Simulation summary

[r²SCAN molecular dynamics] reconstructed amorphous Si3N4 with NH2 and NH, plus 3.4 HCl per nm², recoil ejection of Cl from the surface, kick along the outward normal to the Cl atom, which has no covalent bonds to the surface and lies 1.36 Å below the highest atom, 1.16 nm² cell at 0 K (remark: not checked against measurements; a learned potential made the glass): estimated final outward KE of ejected Cl following a recoil of 5.67 eV = 0.23 eV, estimated final outward KE of ejected Cl following a recoil of 7.731 eV = 2.30 eV
[r²SCAN molecular dynamics] clean Ge(100)-p(2×2) buckled-dimer surface after addition of 3.1 HCl per nm², recoil ejection of Cl from the surface, 1.28 nm² slab at 0 K, outermost Cl launched along the outward normal, 1 bond to substrate Ge (remark: not checked against measurements): estimated final outward KE of ejected Cl following a recoil of 4.051 eV = 0.11 eV, estimated final outward KE of ejected Cl following a recoil of 5.381 eV = 1.56 eV
[r²SCAN molecular dynamics] initially bare cubic TaN(100), then modified (added Cl: 1.3 per nm²), recoil ejection of Cl from the surface, 0.77 nm² slab at 0 K, outermost Cl launched along the outward normal, 1 bond to substrate Ta (remark: not checked against measurements): estimated final outward KE of ejected Cl following a recoil of 6.858 eV = 2.30 eV